DFT results

formula & space group & system & method & remark & result \\
\hline
Ir & Fm$\bar{3}$m & B$_\text{i}$, preferred site, B with 6 Ir nearest neighbors, B$_2$H$_6$ as B source and H$_2$ as by-product & PBEsol on rescaled r2SCAN geometries & the same calculation in r2SCAN missed its lab check on heats of solution & solution energy (without zero-point energy) 1.11 eV; solution energy (with zero-point energy from r2SCAN) 0.81 eV \\
bond scission of adsorbed CH$_3$O that gives CH$_3$* and O* on ruthenium (10$\bar{1}$1) & - & - & harmonic transition-state theory on RPBE//rev-vdW-DF2 & - & log10 of the forward rate constant in s⁻¹ (200 °C) -0.2; log10 of the forward rate constant in s⁻¹ (300 °C) 2.2; log10 of the forward rate constant in s⁻¹ (400 °C) 3.8; log10 of the backward rate constant in s⁻¹ (300 °C, per site at unit coverages) -5.7 \\
InGaZnO$_4$ in a low-density amorphous state at 5.24 g/cm³ & - & In atom (with a share of the trapped electrons; neighbours O at 2.14, 2.22 and 2.27 Å; nearest metal Zn at 2.80 Å; 3.99 Å from the defect) at interstitial H (charge -1; as a hydroxyl; nearest metals Ga at 2.3 Å, Zn at 2.6 Å, Ga at 2.7 Å, Ga at 3.0 Å and In at 3.6 Å) & r2SCAN meta-GGA & not checked against measurements; a learned potential made the glass; metals trap two of the electrons, and in HSE06 such forms are almost never as stable as charge +1; without the cell's charged background, about 0.2 eV higher per unit of positive charge; with the core hole its sign may differ & initial-state In 1s binding-energy shift (relative to its element's mean in the defect-free film) 0.24 eV; initial-state In 1s binding-energy shift (relative to the same atom without the defect) -0.88 eV \\
Al(C2H5)3 adsorbed on Al/Sc-terminated Al3Sc(111) precovered with 10.3 Sc per nm² & - & 1.16 nm² cell & rev-vdW-DF2 & this method missed its lab check on clean surfaces; the surface itself rearranges & adsorption energy (negative if bound) -2.92 eV; change in adsorption energy from the clean surface (positive if weaker) -1.49 eV \\
InP (F-43m) with Se on 3.12% of the P sites (6.1×10²⁰ cm⁻³) & - & periodic array of neutral dopants, at the undoped r2SCAN+rVV10 lattice, no spin-orbit coupling & LAK on r2SCAN geometries & not checked against measurements & shift of the valence band edge on doping (aligned at the host's cores) -0.058 eV; spectral weight kept by the valence band edge 99 %; share of the valence band edge on Se 1.4 %; shift of the conduction band edge on doping (aligned at the host's cores) -0.087 eV; spectral weight kept by the conduction band edge 98 %; share of the conduction band edge on Se 1.8 % \\
Si(110) with adsorbed H covering the rest of the surface & - & band of the Si-H stretch of SiH bonded to three Si (3 modes per cell) at the reacting site after the step PH3(g) → PH2* + H* (at two bonded surface atoms (bare Si and bare Si)), simulation cell of 1.3 nm² & r2SCAN+rVV10 & not checked against measurements; this method's intensities are noisy on Si and Ge, and weak ones by twofold or more; the product may have lower forms & infrared intensity (per cell, field normal to the surface) 21 km/mol \\
AlSb & F$\bar{4}$3m & Ti_Al at the (111) intrinsic stacking fault, net charge +1 e & r2SCAN (VASP) & - & Bader charge of Ti (on the site nearest the fault plane) 1.3 e; shortest Ti-Sb distance (on the site nearest the fault plane) 2.703 Å; displacement of Ti off its site (on the site nearest the fault plane) 0.03 Å; Bader charge of Ti (far from the fault) 1.3 e; shortest Ti-Sb distance (far from the fault) 2.700 Å; displacement of Ti off its site (far from the fault) 0.00 Å \\
gas-phase reaction SnCl4(NH2Me) → SnCl4 + MeNH2 & - & - & a collision-limit estimate on ωB97M(2)//PBE0-D3(BJ) & not checked against measurements & log10 of an upper bound on the high-pressure rate constant in s⁻¹ (200 °C) 9.2; log10 of an upper bound on the high-pressure rate constant in s⁻¹ (300 °C) 10.7; log10 of an upper bound on the high-pressure rate constant in s⁻¹ (400 °C) 11.7 \\